DFT results

dissociative electron ionisation of an isolated BF₃(OH₂) molecule giving neutral BF₂(OH₂), F⁺ and 2 outgoing electrons | r2SCAN-D4//ωB97X-D3(BJ) (remark: not checked against measurements) | thermochemical reaction threshold ΔE(0 K) 24.71 eV
electron-induced dipolar dissociation of gaseous SiH₂(OH) into H⁻ and SiH(OH)⁺ | CCSD(T)//ωB97X-D3(BJ) (remark: not checked against measurements) | thermochemical reaction threshold ΔE(0 K) 10.39 eV